Calculated properties

Formula; Symmetry; Case; Method; Remark; Result; expt.
HgI2; P-3m1; -; r2SCAN+rVV10; -; magnetic moment per atom 0.00 μB/atom; -
LuSc3O6; P21/m; -; r2SCAN; -; "density 5.82 g/cm3; E_compound − E_competing phases 78 meV atom⁻¹; E_coh 7.13 eV per atom"; -
BaIr5B3; Cm; -; r2SCAN; -; enthalpy of formation -0.38 eV per atom; -
LiLuO2; I41/amd; -; r2SCAN; -; volume per atom 11.9 Å³ per atom; -
ScFe4Be8; I4/mmm; -; r2SCAN; -; volume per atom 9.9 Å³ per atom; -
Be4SiN4; Cm; -; r2SCAN; -; "density 2.96 g/cm3; E_compound − E_competing phases 41 meV atom⁻¹; E_coh 5.59 eV per atom"; -
LiAlCr4S8; F-43m; -; r2SCAN; -; enthalpy of formation -1.18 eV per atom; -
ordered ZnTe0.5Se0.5; Pna21; -; G0W0@r2SCAN (with r2SCAN's spin-orbit coupling added); -; "calculated Eg^dir (G0W0+SOC) 2.45 eV; calculated minimum direct gap minus fundamental gap from G0W0 with spin-orbit coupling 0.00 eV"; -
ordered Hg0.4Cd0.6Se; P3121; -; r2SCAN+rVV10; -; enthalpy of formation -0.50 eV per atom; -
ScAsS; Pnma; -; r2SCAN; -; magnetic moment per atom 0.00 μB/atom; -
MoMn2C2; Cmcm; -; r2SCAN; -; "maximum local magnetic moment 2.79 Bohr magnetons; μ_0M_s 1.27 T; absolute spin polarisation at the Fermi level 17 %; FM stabilisation energy against the most favourable competing order 7 meV per magnetic atom"; -
Sr3WCr2MnCu2; P-3m1; -; r2SCAN; -; maximum local magnetic moment 3.84 Bohr magnetons; -
Nb5CuB3; I4/mcm; -; r2SCAN; -; volume per atom 13.1 Å³ per atom; -
Fe6AlTi4O16(AsO4); C2; -; r2SCAN+U; -; "shear modulus 50 GPa; Young's modulus of elasticity 132 GPa"; -
Ca2Fe3IrSi4; P1; (01-1) surface; r2SCAN; -; specific surface energy 1.49 J m-2; -
NbFeSn; F-43m; -; r2SCAN; -; "shear modulus 74 GPa; Young's modulus of elasticity 187 GPa"; -
SnVF4; P21/c; -; r2SCAN+U+rVV10; the magnetic order is undecided; "maximum local magnetic moment 1.65 Bohr magnetons; μ_0M_s 0.28 T; absolute spin polarisation at the Fermi level 54 %; FM stabilisation energy against the most favourable competing order 0.0 meV per magnetic atom"; -
TlFeO(CO3); Pbcm; -; r2SCAN+U; -; magnetic moment per atom 0.00 μB/atom; -
LuZrO3F; Pc; -; r2SCAN; -; enthalpy of formation -3.90 eV per atom; -
lanthanum aluminum oxide; P-1; -; r2SCAN; -; enthalpy of formation -3.48 eV per atom; LaAlO3 (perovskite, R-3c): formation enthalpy -1801.6 kJ/mol (298 K)
CuCoF8; C2/c; -; r2SCAN; -; "density 3.87 g/cm3; E_coh 3.06 eV per atom"; -
TiFePd6; P63/mmc; -; r2SCAN; -; magnetic moment per atom 0.54 μB/atom; -
Ti2V3P5; Cmcm; -; r2SCAN+rVV10; -; enthalpy of formation -1.07 eV per atom; -
TiF4; P-421m; -; r2SCAN+rVV10; -; calculated Eg^dir 5.33 eV; -
Y2Nb2O7 pyrochlore; -; -; r2SCAN; -; magnetic moment per atom 0.00 μB/atom; -
Ge2WSe7; C2/m; -; r2SCAN+rVV10; -; enthalpy of formation -0.19 eV per atom; -
Mg3SiPN5; P21/c; -; r2SCAN+rVV10; -; volume per atom 10.7 Å³ per atom; -
Zr10MoBi5; I422; -; PBEsol+DMFT at 600 K with a fixed double counting, paramagnetic; -; "paramagnetic DMFT band gap 0.0 eV; DFT+DMFT mass enhancement factor 1.01; Sommerfeld coefficient γ per formula unit from DMFT 39.2 mJ/(mol K²); maximum instantaneous local moment along a single axis (DMFT) 1.77 Bohr magnetons; maximum single-axis long-lived local moment of the paramagnetic phase from DMFT 0.10 Bohr magnetons"; -
vanadium monoxide; Pbcm; -; r2SCAN+U; -; "density 5.57 g/cm3; E_compound − E_competing phases 363 meV atom⁻¹"; VO (Fm-3m): density 5.76 g/cm³ (288 to 298 K)
SrWBS5; P-1; -; r2SCAN; -; enthalpy of formation -1.08 eV per atom; -
SiSe3; Cmce; -; r2SCAN+rVV10; -; calculated Eg^dir 1.92 eV; -
TaNb4Ni4P4; I4/m; (121) surface, no spin; r2SCAN; -; specific surface energy 2.30 J m-2; -